Crystal, Space group, System, Method, Remark, Result
ordered Rb0.5Na0.5PbSb0.25As0.75, "Cm, no. 8", -, PBEsol, -, mean interatomic distance between arsenic and its 3 nearest neighbouring atoms 2.829 Å; mean interatomic distance between antimony and its 3 nearest neighbouring atoms 2.968 Å
NbSe5, -, sheet, HSEsol, -, DOS near E_F (about ±0.4 eV) 0.222 states/eV per atom
W2Mo5, I4/mmm, "neutral W-on-Mo antisite (next to 8 W), 35-atom cell", PBEsol, -, DOS near E_F (about ±0.4 eV) 0.586 states/eV per atom
Cu2HgSnSeTe3, "Cm, no. 8", "selenium-site bromine, 1/4 substitution", LDA, doubtful: it includes the strain energy of another functional's geometry, substitutional energy -0.01 eV
SrCoNi2, "R-3m, no. 166", "(11-20) slab, 4.0-Å-thick slab", PBEsol+SOC, -, electron work function 3.89 eV
Au4Ag, C2/m, "(110) surface, 3.4 Å film", PBEsol, doubtful, DOS near E_F (about ±0.2 eV) 0.375 states/eV per atom
MgIr2Sn2, "P-3m1, no. 164", -, vdW-DF-cx, -, DOS near E_F (about ±0.2 eV) 0.404 states/eV per atom
NaSr2InBr6, "R3, no. 146", "neutral vacancy on the bromine sublattice (site 2 of 2), 30-site supercell", HSE06, -, mean outward relaxation of the nearest neighbours around the defect -0.235 Å; greatest distance moved by any host atom 1.014 Å